HISS gives BSe [Fmm2] a calculated VBM–CBM gap of 3.28 eV. GGA-PBEsol gives Sc6S5 [#12] a formation energy per atom of -1.86 eV/atom. PBEsol+D3 gives the (311) surface of purple plague (AuAl2) [Fm-3m] (12.7 Å film) a mean density of states in a window of roughly ±0.2 eV centred on E_F of 0.435 states/eV per atom. WC predicts that Sr2AuZn4Al3 [#115] has a mean density of states in a window of roughly ±0.4 eV centred on E_F of 0.431 states/eV per atom. r²SCAN gives substitutional Co on the Rh site (site 2 of 2) in NbRh [#51] (on 1 of 12 sublattice sites) a lattice constant a of 13.62 Å, a cell parameter along the b axis of 2.838 Å, a c-axis lattice parameter of 4.815 Å and a ΔV_atom/V_atom of -0.851 %. GGA-PBEsol gives YNiZn3(010) [#11] (8.0 Å thin film) a work function φ of 3.80 eV. HSE predicts that ordered GeMgS1.5Te0.5 [#8] has a mean bond length at the S site for 5-fold coordination of 2.657 Å. r²SCAN predicts that P substituting for Se in Hf2N2Se [Immm] (1 in 5) has a M_tot per cell of 1 μ_B and a largest on-site spin moment of 0.545 μ_B.